Simulation summary

With r²SCAN+rVV10, we obtain for a (001) slab of YLa₄Te₇ in Cm an E_surf of 0.55 J m-2. Calculations on MoNb in Cmmm with r2SCAN yield a bulk modulus B0 of 225 GPa. With r2SCAN, we obtain for beta-ytterbium pyrosilicate (remark: the magnetic order is undecided) a maximum on-site magnetic moment of 0.95 μB and a magnetization of 0.00 T. With r2SCAN, we obtain for a (112) slab of CuYAs₂ in P4/nmm an E_surf of 0.98 J m-2.